formula, symmetry, system, theory, remark, result
copper(I) oxide, "Pn-3m, cubic", free holes, r2SCAN + SOC, "The undoped crystal's own electrons and holes change the coefficient by 10 μV/K or more up to 10¹⁸ per cm³ at 600 K and up to 10¹⁹ at 900 K, and the second set's often at heavier doping and lower temperature too. Those values, of which some even have their sign reversed, hang on the gap, and on giving electrons and holes the same relaxation time. r2SCAN usually makes a gap too narrow. HSE06 gives these bands a gap of 1.92 eV", Seebeck coefficient at 300 K (doping 1e+18 per cm³) 504 μV/K; Seebeck coefficient at 300 K (doping 1e+19 per cm³) 316 μV/K; Seebeck coefficient at 300 K (doping 1e+20 per cm³) 180 μV/K; Seebeck coefficient at 300 K (doping 1e+21 per cm³) 110 μV/K
MnO₈Se₂Zn, "I-4m2, tetragonal", -, HSE06, -, electronic permittivity 3.34; refractive index 1.83; birefringence 0.114; reflectance below the gap 0.086; electronic polarisability 14.9 Å³ per formula unit
O₈P₂W, "Pnma, orthorhombic", -, r2SCAN+rVV10, has imaginary modes; without LO-TO splitting, top optical phonon 1345 cm-1
CrN₄Zn₃, "Pmn2₁, orthorhombic", at a temperature of 600 K, r2SCAN, -, median free path (heat carriers) 120 nm; median speed (heat carriers) 3.2 km/s; median lifetime (heat carriers) 28 ps